DFT results

We ran PBEsol on the neutral point defect N_C in HfTiCN (space group R-3m) (cell size N_atoms = 32) and found that its average outward relaxation of the first-neighbor shell around the defect is 0.007 Å and its largest atomic shift in the host crystal is 0.021 Å.

When a neutral Mo-on-S antisite (site 1 of 6) in Mo2S3Te (space group P3m1) (36-atom cell) is calculated with rev-vdW-DF2, the average outward relaxation of the first-neighbor shell around the defect is -0.058 Å and the largest atomic shift in the host crystal is 0.105 Å.

We ran PBEsol on the neutral point defect In_Ga (site 3 of 3) in ordered In0.4Ga0.6As (space group Cm) (cell size N_atoms = 40) and found that its average outward relaxation of the first-neighbor shell around the defect is 0.122 Å and its largest atomic shift in the host crystal is 0.158 Å.

We ran PBEsol on a neutral P vacancy in NiP3 (space group Im-3) (32-atom cell) and found that its average outward relaxation of the first-neighbor shell around the defect is -0.022 Å and its largest atomic shift in the host crystal is 0.184 Å.

We ran PBEsol on the neutral point defect Va_O (2-fold site) in monoclinic KO3Cl (cell size N_atoms = 40) and found that its average outward relaxation of the first-neighbor shell around the defect is -0.052 Å and its largest atomic shift in the host crystal is 0.209 Å.

When a neutral N-on-As antisite (next to 4 In) in In2GaNAs2 (space group P3m1) (24-atom cell) is calculated with PBE, the average outward relaxation of the first-neighbor shell around the defect is -0.327 Å and the largest atomic shift in the host crystal is 0.343 Å.

When the neutral point defect Va_Se in CdI2-type hafnium(IV) selenide (cell size N_atoms = 27) is calculated with PBE+D3(BJ), the average outward relaxation of the first-neighbor shell around the defect is 0.309 Å and the largest atomic shift in the host crystal is 0.309 Å.

We ran PBE on the neutral point defect Va_C (site 4 of 6) in PbSi5C6 (space group P3m1) (cell size N_atoms = 36) and found that its average outward relaxation of the first-neighbor shell around the defect is -0.001 Å and its largest atomic shift in the host crystal is 0.179 Å.

We ran r2SCAN on a neutral In-on-Ga antisite (site 2 of 2) in In3Ga2AlN6 (space group Cm) (36-atom cell) and found that its average outward relaxation of the first-neighbor shell around the defect is 0.160 Å and its largest atomic shift in the host crystal is 0.169 Å.

We ran PBE+D3(BJ) on the neutral point defect Ga_Se (site 1 of 2) in ordered GaSe0.5S0.5 (space group P-3m1) (cell size N_atoms = 48) and found that its average outward relaxation of the first-neighbor shell around the defect is 0.279 Å and its largest atomic shift in the host crystal is 0.680 Å.

We ran PBE on the neutral point defect Va_Ti (next to 3 C and 3 N) in Ti3CN2 (space group P-3m1) (cell size N_atoms = 24) and found that its average outward relaxation of the first-neighbor shell around the defect is 0.068 Å and its largest atomic shift in the host crystal is 0.096 Å.

We ran PBE on the neutral point defect Ta_Hf in TaHfC2 (space group R-3m) (cell size N_atoms = 32) and found that its average outward relaxation of the first-neighbor shell around the defect is -0.040 Å and its largest atomic shift in the host crystal is 0.043 Å.